Task: estimate the transition-state theory on optB88-vdW//r²SCAN+rVV10 result for the reaction C2H5S2* + H* → ethanedithiol at a full inhibitor layer of 1,2-ethanedithiol (bound by ethanedithiol + OH* → C2H5S2* + H2O; 3.3 per nm²) on a-HfO2 (6.7 OH/nm²) (in-plane cell area 1.19 nm²) (remark: r2SCAN+rVV10 missed its lab check on layers' densities and losses; one patch of a glass that a learned potential made; the loss may only thin the layer).
Answer: log₁₀ of the net reaction rate per surface site (s⁻¹) at 150 °C, side reactions ignored -1.0, log₁₀ of the net reaction rate per surface site (s⁻¹) at 250 °C, side reactions ignored 2.6, log₁₀ of the net reaction rate per surface site (s⁻¹) at 350 °C, side reactions ignored 5.1 and log₁₀ of the net reaction rate per surface site (s⁻¹) at 450 °C, side reactions ignored 6.8

Q: What does r²SCAN+rVV10 give for the reaction O-H* + MoO2Cl2 → O-MoO2Cl* + HCl at a full inhibitor layer of phenol (bound by phenol + OH* → C6H5O* + H2O; 4.1 per nm²), less one molecule per cell, on amorphous SiO2 with 4.1 OH per nm² (1.45 nm² cell) (remark: one patch of a glass that a learned potential made; the slab has a lower form)?
A: The Bader charge of the reacting O atom at the transition state is -1.44 e, the Bader charge of the reacting H atom at the transition state is 0.46 e, the Bader charge of the reacting Mo atom at the transition state is 2.54 e and the Bader charge of the reacting Cl atom at the transition state is -0.43 e.

Q: What does rev-vdW-DF2//r²SCAN+rVV10 give for the reaction RuCpEt(CO)2 → Ru(C5H5)Et(CO)* + CO* (RuCpEt(CO)2 = dicarbonyl(cyclopentadienyl)(ethyl)ruthenium) at a full inhibitor layer of butanethiol (bound by BuSH → C4H9S* + ½ H2; 5.6 per nm²), less one molecule per cell, on clean TiN(100) (in-plane cell area 1.78 nm²) (remark: not checked against measurements; a higher saddle may lie on the way; a spectator ligand has slipped on or left its metal; an unconfirmed saddle; the inhibitors move aside, over an unknown barrier; the reference layer relaxed to a lower form)?
A: The transition-state energy relative to the separated reactants is 2.76 eV and the ΔETS, inhibited minus uninhibited surface, each at its best site is 2.95 eV.

Task: estimate the r²SCAN+rVV10 result for the reaction Ru(acac)3 → C15H20O6Ru* + H* (by C-H scission; Ru(acac)3 = tris(acetylacetonato)ruthenium) at a full inhibitor layer of aniline (bound by aniline → C6H6N* + ½ H2; 1.9 per nm²) on clean Ru(0001) surface (in-plane cell area 1.57 nm²) (remark: not checked against measurements; the top may be a constrained point on the way into the layer).
Answer: transition-state energy relative to the separated reactants -0.65 eV and ΔETS, inhibited minus uninhibited surface, each at its best site 2.98 eV

Q: What does transition-state theory on optB88-vdW//r²SCAN+rVV10 give for the reaction Mo(cht)(CO)3 → Mo(cht)(CO)2* + CO* (Mo(cht)(CO)3 = tricarbonyl(cycloheptatriene)molybdenum) at a full inhibitor layer of 3-hexyne (bound by hexyne → C6H9* + ½ H2; 3.4 per nm²), less one molecule per cell, on clean W(110) surface (1.48 nm² supercell, gas pressure 10 Pa) (remark: not checked against measurements; a spectator ligand has slipped on or left its metal; from a constrained structure, not a true saddle; the rate leaves out the wait in a deeper state, so may be far too fast; the top may be a constrained point on the way into the layer; with estimated vibrations)?
A: The log10(k_−1/s⁻¹) for the reverse step at 250 °C is -5.8.